Simulation summary

compound, system, theory, remark, result
bare Ru(0001), "reaction Hf(NMe2)4 → C8H23HfN4* + H* (by C-H scission; Hf(NMe2)4 = tetrakis(dimethylamido)hafnium) at a full inhibitor layer of butylsilane (bound by SiH3(nBu) → SiC4H10* + H2; 6.3 per nm²), 1.57 nm² cell", optB88-vdW//r²SCAN+rVV10, "not checked against measurements; a surface atom is drawn up, over an unknown barrier; from a constrained structure, not a true saddle; the inhibitors move aside, over an unknown barrier; the reference layer relaxed to a lower form", "transition-state energy (relative to the separated reactants) 6.59 eV; activation barrier (from the adsorbed state) 7.46 eV; shift of the transition-state energy by the inhibitor (inhibited less uninhibited surface, each at its best site) 9.31 eV"
(0001)-oriented β-Si3N4 surface exposing 6.0 Si-H sites/nm² and 6.0 NH sites/nm², "reaction N-H* + HfCp(NMe2)3 → N-Hf(C5H5)(NMe2)2* + HNMe2 (HfCp(NMe2)3 = (cyclopentadienyl)tris(dimethylamido)hafnium), 1.50 nm² surface unit cell", HSE06-D3(BJ)//r²SCAN+rVV10, not checked against measurements; the gaseous product is hardly bound there, reaction energy (from the separated reactants to the adsorbed products) 0.25 eV
bare (111) face of copper, "reaction C4H11O3Si* + H2O → Si(nBu)(OH)3 + OH* at a full inhibitor layer of butyltrihydroxysilane (bound by Si(nBu)(OH)3 → SiC4H11O3* + ½ H2; 5.4 per nm²), 1.48 nm² surface unit cell", RPBE//r²SCAN+rVV10, r2SCAN+rVV10 missed its lab check on layers' densities and losses, reaction energy (from the separated reactants to the adsorbed products) 0.74 eV; reaction energy (from the separated reactants to the separated products) -1.00 eV; desorption energy of the gaseous product -1.74 eV
non-crystalline HfO2 with 6.7 surface OH groups per square nanometer, "(dimethylamino)dimethyl(octyl)silane adsorbed, 2.39 nm² surface unit cell", HSE06-D3(BJ)//r²SCAN+rVV10, not checked against measurements; includes a rearrangement of the surface; one patch of a glass that a learned potential made, molecular adsorption energy (negative if bound) -2.14 eV
"clean c-TaN(100), distorted", "reaction Hf(NMe2)4 → C8H23HfN4* + H* (by C-H scission, on the surface's metal atoms; Hf(NMe2)4 = tetrakis(dimethylamido)hafnium) at a full inhibitor layer of 3-hexyne (bound by hexyne → C6H9* + ½ H2; 3.2 per nm²), less one molecule per cell,, 1.54 nm² surface unit cell", r²SCAN+rVV10, an unconfirmed saddle; its electronic state is in doubt; the ideal slab's distortion is peculiar to this cell, Bader charge of the reacting Ta atom at the transition state 2.02 e; Bader charge of the reacting C atom at the transition state 0.58 e; Bader charge of the reacting H atom at the transition state -0.43 e
"amorphous WO3 with 4.1 OH per nm² (a model of tungsten's native oxide), carrying the product of O-H* + Ru(acac)3 → O-Ru(acac)2* + Hacac", "H2 adsorbed, 1.46 nm² surface unit cell", HSE06-D3(BJ)//r²SCAN+rVV10, not checked against measurements; one patch of a glass that a learned potential made; the precursor's own reaction is doubtful, molecular adsorption energy (negative if bound) -0.10 eV
TiN(100) (clean surface), "reaction [C6H5N]H* + AlH3(NMe3) → [C6H5N]AlH2(NMe3)* + H2 (AlH3(NMe3) = trihydrido(trimethylamine)aluminium) at a full inhibitor layer of aniline (bound by aniline → C6H6N* + ½ H2; 4.5 per nm²), 1.78 nm² surface unit cell", r²SCAN+rVV10, not checked against measurements, transition-state energy (relative to the separated reactants) 1.78 eV; reaction energy (from the separated reactants to the adsorbed products) 0.82 eV; reaction energy (from the separated reactants to the separated products) 0.60 eV
bare (110) face of tungsten, "(cyclopentadienyl)trimethoxohafnium adsorbed on a full inhibitor layer of acetic acid (bound by AcOH → C2H3O2* + ½ H2; 7.4 per nm²), less one molecule per cell,, 1.48 nm² surface unit cell", optB88-vdW//r²SCAN+rVV10, not checked against measurements, molecular adsorption energy (negative if bound) -0.59 eV
wurtzite CoO(0001) with 5.7 bridging OH per nm² (a model of cobalt's native oxide), "reaction Ru(tmm)(CO)3 → C7H5O3Ru* + H* (by C-H scission, and then H2O leaves to the gas; Ru(tmm)(CO)3 = tricarbonyl(trimethylenemethane)ruthenium) at a full inhibitor layer of 3-hexyne (bound by hexyne + H* → C6H11*; 2.8 per nm²), 1.40 nm² cell, gas at 10 Pa", transition-state theory on HSE06-D3(BJ)//r²SCAN+rVV10, not checked against measurements; an unconfirmed saddle; with estimated vibrations, "log10 of the net rate per site in s⁻¹, ignoring competing reactions (150 °C) -39.2; log10 of the net rate per site in s⁻¹, ignoring competing reactions (250 °C) -31.2; log10 of the net rate per site in s⁻¹, ignoring competing reactions (350 °C) -25.7"
non-crystalline SiO2 with 4.1 surface OH groups per square nanometer, "reaction CCTBA → Co2(CO)5(C6H10)* + CO (CCTBA = dicobalt hexacarbonyl tert-butylacetylene), 1.45 nm² surface unit cell", rev-vdW-DF2//r²SCAN+rVV10, "r2SCAN+rVV10 missed its lab check on barriers; an approximate top, which may be no true saddle; an unconfirmed saddle; one patch of a glass that a learned potential made; the saddle may be that of another motion; the slab has a lower form", transition-state energy (relative to the separated reactants) 0.68 eV
non-crystalline Al2O3 with 7.2 surface OH groups per square nanometer, "reaction Ru(acac)2(CO)2 → Ru(acac)2(CO)* + CO (Ru(acac)2(CO)2 = bis(acetylacetonato)dicarbonylruthenium), 2.22 nm² surface unit cell", HSE06-D3(BJ)//r²SCAN+rVV10, not checked against measurements; one patch of a glass that a learned potential made; the slab has a lower form, reaction energy (from the separated reactants to the separated products) -0.11 eV
"bare Mo(110) versus aminated monoclinic HfO2(001), with 3.8 bridging NH2 and 3.8 bridging OH per nm²", "initial uptake of Mo(CO)6 with no inhibitor, precursor pressure at the surface 10 Pa", transition-state theory on r²SCAN+rVV10 (no better than guessing on published processes), "this method missed its lab check on sticking probabilities; first steps on ideal surfaces, not a film's selectivity; the limits are for a further step that takes 1 s or no time; the slab has a lower form; this approach missed its lab check on selectivity; uptake on Mo(110) may be too high", lower limit of log10 of the uptake rate on Mo(110) over that on nitrided HfO2 (150 °C) 5.1; lower limit of log10 of the uptake rate on Mo(110) over that on nitrided HfO2 (250 °C) 5.2; lower limit of log10 of the uptake rate on Mo(110) over that on nitrided HfO2 (350 °C) 5.2; upper limit of log10 of the uptake rate on Mo(110) over that on nitrided HfO2 (150 °C) 12.9; upper limit of log10 of the uptake rate on Mo(110) over that on nitrided HfO2 (250 °C) 11.2; upper limit of log10 of the uptake rate on Mo(110) over that on nitrided HfO2 (350 °C) 10.0
"4H-SiC(0001), with one H on each top Si atom", "reaction Si-H* + Hf(NEtMe)4 → Si-NEtMe* + HfH(NEtMe)3 (Hf(NEtMe)4 = tetrakis(ethylmethylamido)hafnium), 1.56 nm² cell, gas at 10 Pa", transition-state theory on rev-vdW-DF2//r²SCAN+rVV10, this method missed its lab check on sticking probabilities; a lower path may exist; on the hexagonally stacked one of this polytype's two terraces; with estimated vibrations, "log10 of the net rate per site in s⁻¹, ignoring competing reactions (150 °C) -31.0; log10 of the net rate per site in s⁻¹, ignoring competing reactions (250 °C) -26.1; log10 of the net rate per site in s⁻¹, ignoring competing reactions (350 °C) -22.7; log10 of the net rate per site in s⁻¹, ignoring competing reactions (450 °C) -20.2"
bare Mo(110), "reaction Al(iBu)3 → Al(iBu)2* + iBu* (Al(iBu)3 = triisobutylaluminium) at a full inhibitor layer of butanethiol (bound by BuSH → C4H9S* + ½ H2; 5.9 per nm²), less one molecule per cell,, 1.54 nm² cell, gas at 10 Pa", transition-state theory on optB88-vdW//r²SCAN+rVV10, "not checked against measurements; a surface atom is drawn up, over an unknown barrier; from a constrained structure, not a true saddle; with estimated vibrations", log10 of the rate constant of the reaction from the adsorbed state in s⁻¹ (250 °C) -44.5
bare (111) face of rhodium, "reaction Ru(EtCp)2 → Ru(EtCp)* + EtCp* (Ru(EtCp)2 = bis(ethylcyclopentadienyl)ruthenium) at a full inhibitor layer of butanethiol (bound by BuSH → C4H9S* + ½ H2; 7.0 per nm²), 0.99 nm² surface unit cell", optB88-vdW//r²SCAN+rVV10, "not checked against measurements; a surface atom is drawn up, over an unknown barrier; its electronic state is in doubt; r2SCAN+rVV10's magnetism here may be an artefact; the top may be a constrained point on the way into the layer", "transition-state energy (relative to the separated reactants) 4.10 eV; shift of the transition-state energy by the inhibitor (inhibited less uninhibited surface, each at its best site) 6.24 eV"
bare NiAl(110), "reaction HfCp(NMe2)3 → Hf(C5H5)(NMe2)2* + NMe2* (HfCp(NMe2)3 = (cyclopentadienyl)tris(dimethylamido)hafnium), 0.92 nm² cell", RPBE//r²SCAN+rVV10, not checked against measurements, reaction energy (from the separated reactants to the adsorbed products) 1.93 eV